Computed values

[r²SCAN] CrPd6Bi (P4/mmm): rigidity modulus = 46.8 GPa, modulus of elasticity in tension = 128 GPa, Poisson's coefficient ν = 0.36, theoretical density = 11.7 g/cc, bulk modulus (K) = 154 GPa, A^U = 0.62
[r²SCAN] Ni5Fe3 (Cmmm): rigidity modulus = 92.8 GPa, modulus of elasticity in tension = 241 GPa, Poisson's coefficient ν = 0.30, theoretical density = 8.68 g/cc, bulk modulus (K) = 202 GPa, A^U = 1.1
[r²SCAN] Zn8PdCa3 (R-3m): rigidity modulus = 33.5 GPa, modulus of elasticity in tension = 86.5 GPa, Poisson's coefficient ν = 0.29, theoretical density = 5.73 g/cc, bulk modulus (K) = 68.1 GPa, A^U = 0.30
[r2SCAN+rVV10] SnSbSe3 (P21/m): rigidity modulus = 11.8 GPa, modulus of elasticity in tension = 32.1 GPa, Poisson's coefficient ν = 0.36, theoretical density = 5.93 g/cc, bulk modulus (K) = 36.1 GPa, A^U = 0.52